| formula | space group | functional | result |
|---|---|---|---|
| C20H20CoN6O10 | P-1, triclinic | HSE06 | theoretical band gap 2.48 eV |
| Rb3Na3CdBr8 | R-3m, rhombohedral | r2SCAN+rVV10 | formation energy -1.70 eV/atom |
| In3Te | P4/mmm, tetragonal | r2SCAN+rVV10 | interband ε2 (3 eV) 15; interband ε2 (5 eV) 3.1 |
| La2(CN2)NBr | Cmmm, orthorhombic | r2SCAN | volume 18.8 Å³/atom |